First-principles data

crystal & symmetry & system & functional & result \\
\hline
Na2Se3Sn & P21/c & - & HSE06+D3 & calculated energy gap 2.38 eV \\
TaNbO2N2 & C2/m & (110) surface & r²SCAN & E_vac − E_CBM (semilocal DFT) 4.63 eV; semilocal ionization energy 6.96 eV \\